Calculated properties

amorphous-phase Hf₂Si₂O₅N₂, one triplet O2 molecule, site of lowest insertion energy in one supercell, nearest atom of the unperturbed glass 2.35 Å from its center, tightest contact O–Hf 2.07 Å by r2SCAN+rVV10 (remark: not checked against measurements; a learned potential made the glass; the search can miss sites where the gas takes an electron or reacts; the gas is partly an ion, which semilocal DFT favours; some of the gas's spin passes to the glass) -> gas insertion energy E_ins (w.r.t. the free gas, negative for binding) 0.00 eV, change in zero-point energy on dissolution 0.06 eV
rhodium silicide RhSi [Pnma], Nb at the Si position, Δμi ≤ 0 and vacancy E_f ≥ 0 as the only bounds on the rich limits, no limits from other compounds by RPBE on r2SCAN geometries (remark: not checked against measurements) -> dissolution energy of Nb from bulk Nb (Rh-rich) 0.66 eV, dissolution energy of Nb from bulk Nb (Si-rich) 2.24 eV
tantalum aluminum carbide Ta₂AlC [P6₃/mmc], Nb at the Ta position by RPBE on r2SCAN geometries (remark: not checked against measurements) -> solution energy of Nb relative to bulk Nb and bulk Ta -0.05 eV
TiB2 [P6/mmm], Zn on Ti's site, rich limits set by the pure elements or spontaneous vacancies, ignoring other compounds by PBEsol on r2SCAN geometries (remark: not checked against measurements; may not be converged with the cell's size) -> dissolution energy of Zn from bulk Zn (Ti-rich) 5.10 eV, dissolution energy of Zn from bulk Zn (B-rich) 1.71 eV
Ti-Al compound TiAl₃ [I4/mmm], one P atom captured by the Ti monovacancy, P coordination: 3 Ti + 9 Al, one Al shifted from Al site to Ti site, includes vacancy creation, reference states: gaseous P2 for P, pure element for removed Ti by r2SCAN+rVV10 on rescaled r2SCAN geometries (remark: not checked against measurements) -> solution energy without ZPE correction 0.78 eV, energy of dissolution (r2SCAN ZPVE included) 0.80 eV
interstitial Zn in amorphous W₃₆Si₁₄N₅₀, initially placed in the largest voids and relaxed, averaged over sites by PBEsol on r2SCAN geometries (remark: not checked against measurements; a learned potential made the glass) -> solution energy with bulk zinc as the reference state 0.22 eV
Pt-Al compound PtAl₂ [Fm3̄m], O at an interstitial site, most stable configuration, O chemical potential from H₂O (reactant) and H₂ (product) by RPBE on rescaled r2SCAN geometries (remark: not checked against measurements; the lowest interstitial has a host atom off its site, which may take a high barrier to reach; in the undisturbed crystal it would dissolve less, bind to vacancies more strongly and perhaps move faster) -> solution energy without ZPE correction 0.64 eV, energy of dissolution (r2SCAN ZPVE included) 0.41 eV
Ru2Al3 [I4/mmm], interstitial Ar, most stable site, Ar next to 2 Al and 4 Ru, host Al displaced off the lattice sites, Ar taken from Ar gas by PBEsol on rescaled r2SCAN geometries (remark: not checked against measurements; the small cell strains the interstitial, raising its energy) -> solution energy without ZPE correction 10.49 eV, energy of dissolution (r2SCAN ZPVE included) 10.53 eV
zirconium carbide ZrC [Fm3̄m], Pt at the Zr position, Δμi ≤ 0 and vacancy E_f ≥ 0 as the only bounds on the rich limits, no limits from other compounds by PBEsol on r2SCAN geometries (remark: not checked against measurements) -> dissolution energy of Pt from bulk Pt (Zr-rich) 4.11 eV, dissolution energy of Pt from bulk Pt (C-rich) 3.15 eV
Ta4N5 [I4/m], Ge on N's site, the lowest of the inequivalent sites by optB86b-vdW on r2SCAN geometries (remark: not checked against measurements) -> dissolution energy of Ge with bulk Ge and N₂ as reference states 5.44 eV
niobium carbide NbC [Fm3̄m], Re at the Nb position by r²SCAN (remark: not checked against measurements) -> solution energy of Re relative to bulk Re and bulk Nb 2.78 eV
tungsten carbide WC [P6̄m2], Fe at the C position, Δμi ≤ 0 and vacancy E_f ≥ 0 as the only bounds on the rich limits, no limits from other compounds by PBEsol on r2SCAN geometries (remark: not checked against measurements) -> dissolution energy of Fe from bulk Fe (W-rich) 5.93 eV, dissolution energy of Fe from bulk Fe (C-rich) 6.42 eV